Calculations on Al$_2$GaP$_2$As (No. 156) with PET-OMat-S+D3(BJ) (machine-learned potential) yield a mean atomic volume of 21 Å^3/atom.